First-principles data

Within rev-vdW-DF2, ZnCdSSe (Cm) is found to have an enthalpy of mixing ΔH_mix from the Cm end members Cd2SSe and Zn2SSe of 12.04 meV per atom.